- non-crystalline InGaZnO4, O atom (bonded to 2 In, 1 Ga and 1 Zn; 3.11 Å from the defect) at an O vacancy holding one H (charge +1; as H on metal; the missing O was bonded to 1 Ga and 3 Zn; nearest metals Zn at 1.8 Å, Zn at 1.9 Å, Zn at 2.6 Å, Ga at 3.0 Å and In at 3.4 Å): LAK on r²SCAN geometries (remark: such values missed their lab check; a learned potential made the glass) quadrupole coupling C_Q of ¹⁷O -2.86 MHz
- amorphous In-Ga-Zn oxide (In:Ga:Zn = 2:1:1), O atom (bonded to 3 In; 3.13 Å from the defect) at an O vacancy (charge +2; the missing O was bonded to 3 In and 1 Zn; nearest metals Zn at 2.1 Å, In at 2.2 Å, In at 2.8 Å, In at 2.9 Å and Ga at 3.1 Å): HSE06 on r²SCAN geometries (remark: such values missed their lab check; a learned potential made the glass; includes a lasting rearrangement of the glass) quadrupole coupling C_Q of ¹⁷O 4.31 MHz
- non-crystalline In–Ga–Zn oxide with [In]:[Ga]:[Zn] = 2:1:3, O atom (bonded to 1 In, 1 Ga and 1 Zn; 2.94 Å from the defect) at an O vacancy holding one H (charge +1; as H on metal; the missing O was bonded to 1 In, 2 Ga and 1 Zn; nearest metals Ga at 1.8 Å, Zn at 2.0 Å, Ga at 2.3 Å, In at 2.6 Å and In at 3.3 Å): LAK on r²SCAN geometries (remark: such values missed their lab check; a learned potential made the glass; the sign means little, as η is near 1) quadrupole coupling C_Q of ¹⁷O -4.14 MHz
- non-crystalline In–Ga–Zn oxide with [In]:[Ga]:[Zn] = 4:1:1, O atom (bonded to 2 In, 1 Ga and 1 Zn at 1.98 to 2.15 Å), defect-free, quenched sample 4: HSE06 on r²SCAN geometries (remark: such values missed their lab check; a learned potential made the glass) quadrupole coupling C_Q of ¹⁷O -2.97 MHz
- amorphous In-Ga-Zn oxide (In:Ga:Zn = 2:3:1), O atom (bonded to 2 In and 2 Ga; to 2 In and 1 Ga without the defect; 3.32 Å from the defect) at an O vacancy holding one H (charge -1; as H on metal; the missing O was bonded to 2 In, 1 Ga and 1 Zn; nearest metals In at 1.5 Å, In at 1.8 Å, In at 2.6 Å, In at 2.8 Å and Ga at 3.4 Å): DFT-r2SCAN (remark: such values missed their lab check; a learned potential made the glass; metals trap two of the electrons, and in HSE06 such forms are almost never as stable as charge +1) quadrupole coupling C_Q of ¹⁷O -3.50 MHz, field-gradient asymmetry η 0.48
- non-crystalline In–Ga–Zn oxide with [In]:[Ga]:[Zn] = 3:1:2, O atom (bonded to 1 In and 2 Zn at 1.92 to 2.05 Å), defect-free, quenched sample 1: DFT-r2SCAN (remark: such values missed their lab check; a learned potential made the glass) quadrupole coupling C_Q of ¹⁷O 4.55 MHz, field-gradient asymmetry η 0.38
- non-crystalline In–Ga–Zn oxide with [In]:[Ga]:[Zn] = 1:3:2, O atom (bonded to 3 Ga and 1 Zn; 3.13 Å from the defect) at an O vacancy (charge +2; the missing O was bonded to 2 In and 1 Zn; nearest metals In at 2.2 Å, In at 2.5 Å, Zn at 2.7 Å, Ga at 3.4 Å and Ga at 3.5 Å): DFT-r2SCAN (remark: such values missed their lab check; a learned potential made the glass; includes a lasting rearrangement of the glass) quadrupole coupling C_Q of ¹⁷O -3.33 MHz, field-gradient asymmetry η 0.38
- non-crystalline In–Ga–Zn oxide with [In]:[Ga]:[Zn] = 10:1:1, O atom (bonded to 3 In and 1 Zn; 3.95 Å from the defect) at an O vacancy (charge 0; the missing O was bonded to 2 In and 1 Zn; nearest metals In at 1.7 Å, In at 1.9 Å, Zn at 2.1 Å, In at 3.4 Å and In at 3.5 Å): HSE06 on r²SCAN geometries (remark: such values missed their lab check; a learned potential made the glass; it may ionize in a larger cell) quadrupole coupling C_Q of ¹⁷O -1.61 MHz